Calculated properties

a mean-field microkinetic model on rev-vdW-DF2 (worse than guessing on published processes) predicts that three-step thermal ALD of IrSi (IrH(PF3)4/SiCl4/H2) on the Si termination of IrSi(011) (axis convention b < a < c) (doses: 10 Pa for 2 s then 100 Pa for 10 s then 100 Pa for 10 s, with 5 s purges) (remark: this model missed its lab check; growth from the precursor alone may be false; saturation is unsure, as dense layers rebuild the surface; no growth of IrSi; that may be false, as this functional puts deposition too far uphill; not yet steady) has a net Ir growth per cycle (400 °C) of 0.035 atoms/nm² and a net Si growth per cycle (400 °C) of 0.043 atoms/nm². PBE0-D3(BJ)//ωB97X-D3(BJ) predicts that gaseous RuBrCl3 (remark: a ground state's spin is unsure) has an energy of the triplet relative to the singlet of 19.2 kJ/mol and an energy of the quintet relative to the singlet of 7.4 kJ/mol. r²SCAN gives polar orthorhombic (Pca21) HfO2 with Gd on 12.5% of the cation sites and F on 6.25% of the anion sites (stress-free, one quasi-random Hf28Gd4O60F4 cell, single domain, axis 1 the long one and 3 along the polarization as counted from fluorite) (remark: not checked against measurements) a piezoelectric constant e33 of -1.09 C/m², a piezoelectric constant e31 of -1.31 C/m², a piezoelectric constant e32 of -1.15 C/m², a piezoelectric constant e15 of -0.19 C/m² and a piezoelectric constant e24 of 0.63 C/m². HSE06 ΔSCF gives an O atom (bonded to 2 Si at 1.64 Å with an angle of 166°; 2.2 Å from the defect's centre; 0.4 Å into the amorphous Si4O5N2 from the interface) at an N vacancy (charge 0; spin moment 1 μB; 0.4 Å into the amorphous Si4O5N2 from the interface) in a stack of Si4O5N2 on Si(001) (remark: atoms' shifts narrowly missed their lab check; one small model of the interface; the mean of any spin-split line) a core-level O 1s binding-energy shift (relative to the mean line inside the amorphous Si4O5N2 without the defect) of -0.66 eV. CCSD(T)//ωB97X-D3(BJ) predicts that the gas-phase proton-transfer reaction Ta(CH3)3Cl2 + HI → Ta(CH3)3ClI + HCl (remark: the same calculation in ωB97M-V missed its lab check on transition metals' reaction enthalpies) has a reaction enthalpy at 298 K of 17.2 kJ/mol. r²SCAN predicts that an O atom (bonded to 3 Ga; 1.92 Å from the defect) at interstitial H (charge -1; as a hydroxyl; nearest metals Ga at 2.5 Å, Ga at 2.5 Å, Ga at 2.5 Å, Zn at 2.6 Å and Ga at 3.2 Å) in non-crystalline Ga-Zn oxide of metal composition Ga:Zn = 5:1 (remark: not checked against measurements; a learned potential made the glass; metals trap two of the electrons; without the cell's charged background, about 0.2 eV higher per unit of positive charge; with the core hole its sign may differ) has an initial-state O 1s binding-energy shift (relative to its element's mean in the defect-free film) of 0.01 eV and an initial-state O 1s binding-energy shift (relative to the same atom without the defect) of -0.28 eV. r²SCAN predicts that an O atom (bonded to 1 In and 2 Zn; 1.55 Å from the defect) at interstitial H (charge -1; as a hydroxyl; nearest metals Zn at 2.4 Å, Zn at 2.6 Å, Zn at 2.7 Å, Zn at 2.9 Å and Zn at 3.0 Å) in non-crystalline In-Zn oxide of metal composition In:Zn = 1:5 (remark: such values missed their lab check; a learned potential made the glass; it may ionize in a larger cell; metals trap two of the electrons, and in HSE06 such forms are almost never as stable as charge +1) has a quadrupole coupling C_Q of ¹⁷O of 2.95 MHz and a field-gradient asymmetry η of 0.66. rev-vdW-DF2 gives CH2 on acac-precovered Ir(111) (3.1 acac/nm²) (1.61 nm² cell, acac: acetylacetonate) (remark: this method missed its lab check on clean surfaces; the layer rearranges into a lower form than its reference; an adsorbed state may be short-lived; the layer has a lower arrangement that the search missed; the search may have missed a lower arrangement of the layer; the clean surface's cell may differ in width) a change in adsorption energy from the clean surface (positive if weaker) of 0.33 eV. r2SCAN+rVV10 gives CO2 on GaN(0001) with 75% of top Ga sites capped by NH2 and 25% by NH3 (coverage 0.95 per nm², intact) (remark: the slab has an unscreened polarization field; at best metastable, as a reacted form is lower in r2SCAN+rVV10) a deformation energy of the surface of 0.01 eV, a deformation energy of the adsorbate of 0.00 eV, an interaction energy of the deformed adsorbate and surface of -0.25 eV, a nonlocal dispersion term of the adsorption energy of -0.12 eV, a zero-point energy change on adsorption of 0.01 eV and a highest harmonic wavenumber of the adsorbate of 2403 cm-1. r²SCAN predicts that an In atom (bonded to 5 O; 2.81 Å from the defect) at interstitial H (charge -1; as a hydroxyl; nearest metals Zn at 2.3 Å, In at 2.5 Å, Zn at 2.6 Å, In at 2.8 Å and In at 2.8 Å) in amorphous In-Ga-Zn oxide (In:Ga:Zn = 2:1:3) (remark: such values missed their lab check, which had only other elements; a learned potential made the glass; it may ionize in a larger cell; metals trap two of the electrons, and in HSE06 such forms are almost never as stable as charge +1) has a quadrupole coupling C_Q of ¹¹⁵In of -183 MHz and a field-gradient asymmetry η of 0.64. DD-PBE0 on r2SCAN geometries predicts that manganese interstitial in amorphous Si2N2O (charge +1, mean over cells) (remark: not checked against measurements; a learned potential made the glass; the guest binds to a flaw of the glass in some cells; may be too low, as a lower state was found; a lower path may be missing) has a barrier to migrate 10 Å from its lowest site of 1.97 eV. r²SCAN gives a freestanding (11-20) thin film (t = 0.82 nm) of Al3Cu2 (space group P-3m1, No. 164) (4 atomic layers, 300 K, current along [1-100]) (remark: not checked against measurements) a ballistic conductance per width (Fermi level shifted by -0.2 eV) of 6.40 G₀/nm, a ballistic conductance per width (Fermi level shifted by -0.1 eV) of 5.91 G₀/nm, a ballistic conductance per width (Fermi level shifted by +0.1 eV) of 6.52 G₀/nm and a ballistic conductance per width (Fermi level shifted by +0.2 eV) of 6.71 G₀/nm. r2SCAN-D4//ωB97X-D3(BJ) gives an intermediate of the gas-phase ligand exchange Ni(acac)2 + SiCl4 → Ni(acac)Cl + SiCl3OC(CH3)(CHC(CH3)(O)) (triplet, with both the old and the new bonds; acac: acetylacetonate) (remark: not checked against measurements; a ground state's spin is unsure) an enthalpy at 298 K relative to the separated reactants of -26.6 kJ/mol. r2SCAN+rVV10 predicts that the etch step (*N)2(*NH)SiH + HF(g) + NH3(g) → (*N)2(*NH)SiF + H2(g) + NH3(g) (HF replacing H, with NH3 as the proton's relay) on β-phase Si3N4(0001) with 6.0 Si-H and 6.0 NH per square nanometre (1.50 nm² cell) (remark: the saddle covers only part of the step) has a Si-F distance at the transition state (a bond that the reaction forms) of 1.68 Å, a N-H distance at the transition state (a bond that the reaction forms) of 1.01 Å, a H-H distance at the transition state (a bond that the reaction forms) of 0.97 Å, a F-H distance at the transition state (a bond that the reaction breaks) of 2.70 Å, a N-H distance at the transition state (a bond that the reaction breaks) of 1.30 Å and a Si-H distance at the transition state (a bond that the reaction breaks) of 1.66 Å. LAK on r2SCAN geometries gives a Zn atom (bonded to 4 O; 3.44 Å from the defect) at interstitial H (charge -1; as H on metal; nearest metals Zn at 1.7 Å, Zn at 1.7 Å, Ga at 2.6 Å, Ga at 3.0 Å and Zn at 3.4 Å) in non-crystalline Ga-Zn oxide of metal composition Ga:Zn = 1:1 (remark: such values missed their lab check; a learned potential made the glass; the structure isn't a minimum in HSE06; usually not the lowest form at this charge) a quadrupole coupling C_Q of ⁶⁷Zn of 21.2 MHz. r²SCAN predicts that the Mg(B) defect in BN (boron nitride) (space group F-43m, No. 216) (net spin 1 μB at charge 0 and 0 μB at charge -1) (remark: depends on the cell's size; from an extrapolated curve; such barriers missed their lab check, and real ones can be far lower) has a classical capture barrier from the configuration-coordinate curves (hole capture at charge -1) of 0.04 eV. r2SCAN+rVV10 gives HfS2 (space group P-3m1) (1T polytype, in tension along [10-10], other stresses relaxed) a lowest phonon frequency (over a small supercell's wavevectors without the translations, negative if imaginary, at 12.5% tensile strain) of 0.55 THz. r2SCAN+rVV10 gives Al+P co-substituted HfO2 with the tetragonal P42/nmc structure (cation-site fractions: 3.12% Al, 3.12% P) (stress-free, one quasi-random Hf30AlPO64 cell) (remark: the tetragonal cell is distorted, and is tetragonal only on average) a volume per cation site of 32.88 Å³. HSE predicts that a near-interface hydrogen interstitial in Al2O3/4H-SiC(0001) (2.5 Å into the 4H-SiC from interface 2, the C face, (000-1), of 4H-SiC against Al2O3, bonded to 1 C + 1 Si at charge +1, bonded to 1 C at charge -1) (remark: one site in one model) has a net spin moment (charge state +1) of 0.00 μB, a length of the H atom's shortest bond, to C (charge state +1) of 1.103 Å and an intrinsic atomic orbital (IAO) charge of the H atom (charge state +1) of 0.12 e. r²SCAN predicts that K migration by the vacancy mechanism in RuAl (space group Pm-3m) (on Ru's site, paired with a vacancy of Ru, rich limits set by the pure elements or spontaneous vacancies, ignoring other compounds) (remark: this method missed its lab check; may not be converged with the cell's size; an upper bound; diffusion in real samples may be far faster) has an activation energy of diffusion with equilibrium vacancies (Ru-rich) of 3.55 eV and an activation energy of diffusion with equilibrium vacancies (Al-rich) of 2.13 eV. r2SCAN molecular dynamics predicts that one impact of a neutral 25 eV Ar atom on amorphous Al2O3 bearing F, in a rearranged configuration (incident along the normal, aimed at a point 0.1 Å from the highest Al atom, on a line that passes 0.84 Å from F 1.3 Å above the top and 0.10 Å from Al at the top, slab at 0 K) (remark: not checked against measurements; one trajectory, not a mean; a learned potential made the glass) has a kinetic energy of the reflected Ar of 1.15 eV, a share of its energy that the reflected Ar keeps of 4.6 %, an exit angle of the reflected Ar (from the normal) of 42 degrees and a scattering angle of the reflected Ar (from its incident direction) of 138 degrees. transition-state theory with Eckart tunneling on r2SCAN-D4//ωB97X-D3(BJ) predicts that the vapor-phase exchange reaction [Co(acac)2] + SiCl4 → [Co(acac)Cl] + SiCl3OC(CH3)(CHC(CH3)(O)) (acac: acetylacetonate) (remark: not checked against measurements) has a log10 of the rate constant in cm³ molecule⁻¹ s⁻¹ (100 °C, high-pressure limit) of -20.0, a log10 of the rate constant in cm³ molecule⁻¹ s⁻¹ (200 °C, high-pressure limit) of -19.0, a log10 of the rate constant in cm³ molecule⁻¹ s⁻¹ (300 °C, high-pressure limit) of -18.3 and a log10 of the rate constant in cm³ molecule⁻¹ s⁻¹ (400 °C, high-pressure limit) of -17.8. r2SCAN molecular dynamics gives the recoil ejection of TiO from the surface of TiN(100) with O on N sites, 11.2 per nm², starting from the bare surface (kick along the outward normal to the group TiO as a whole with ligands that it shared with its neighbours, which has 4 Ti-O and 3 O-Ti bonds to the surface and whose Ti lies 0.88 Å below the highest atom, 0.71 nm² cell at 0 K, one trajectory after a recoil of 7.328 eV, the departing fragment being the kicked atoms with any ligands that hung on them, less any that have broken away) a magnetic moment within the departing fragment's atomic spheres (at 12.82 fs) of 0.88 μB, a magnetic moment within the departing fragment's atomic spheres (at 25.28 fs) of 1.12 μB, a magnetic moment within the departing fragment's atomic spheres (at 41.71 fs) of 1.23 μB, a magnetic moment within the departing fragment's atomic spheres (at 63.97 fs) of 1.93 μB, a magnetic moment within the departing fragment's atomic spheres (at 111.15 fs) of 2.47 μB and a magnetic moment within the departing fragment's atomic spheres (at 167.29 fs) of 2.52 μB. rev-vdW-DF2 predicts that the transition state for diffusion of H into the Mo/Si-terminated tetragonal MoSi2(110) surface (the most weakly bound atom of an adsorbed layer of 9.3 H atoms/nm² (5 per cell), with the others left on the surface, between its most stable site up to 2.15 Å deep and that 2.15 to 4.3 Å deep) has a vibrational frequency of H in the fixed host (lower of two modes across the path) of 1580 cm⁻¹ and a vibrational frequency of H in the fixed host (higher of two modes across the path) of 1817 cm⁻¹.